First-principles data

* Ti₁₀Ga₃Sb₃ (No. 189): r2SCAN+rVV10 density 6.29 g/cm³, energy above competing phases 50 meV/atom, cohesive energy 4.73 eV/atom, states at Fermi level 0.60 per eV per atom
* Sc₄GaS₂ (No. 63): r2SCAN+rVV10 density 3.83 g/cm³, energy above competing phases 5 meV/atom, cohesive energy 5.20 eV/atom, states at Fermi level 0.62 per eV per atom
* Mg₅Au₄Ge (No. 123): r2SCAN density 9.17 g/cm³, energy above competing phases 46 meV/atom, cohesive energy 3.11 eV/atom, states at Fermi level 0.26 per eV per atom
* Zr₁₂Ta₁₂C₁₈F (No. 12), treated as non-magnetic: r2SCAN density 10.03 g/cm³, cohesive energy 7.92 eV/atom, states at Fermi level 0.32 per eV per atom